First-principles data

Q: What does PBE+D3(BJ) give for NbMoSe4 (space group Pmma) (remark: doubtful)?
A: The D(E) averaged from about 0.4 eV below to about 0.4 eV above E_F is 0.492 states/eV per atom.

Q: What does vdW-DF-C09 give for Ta substituting for W (site 2 of 2) in NbW2ReS8 (space group Pmm2) (1 in 4)?
A: The D(E) averaged from about 0.4 eV below to about 0.4 eV above E_F is 0.382 states/eV per atom.

Task: estimate the rev-vdW-DF2 result for a neutral N monovacancy (next to 1 Hf and 5 Ti) in HfN4Ti3 (space group Cmmm) (periodic cell with 32 atoms).
Answer: D(E) averaged from about 0.4 eV below to about 0.4 eV above E_F 0.402 states/eV per atom

Q: What does GGA-PBEsol give for Pd substituting for Rh in Li4RhH4 (space group I4/m) (1 in 4)?
A: The D(E) averaged from about 0.4 eV below to about 0.4 eV above E_F is 0.129 states/eV per atom.